formula & symmetry & method & average force constant of the Ge atoms from DFT-PBEsol [N/m] \\
\hline
Nd$_2$InGe$_2$ & No. 127 & PBEsol, harmonic & 99 \\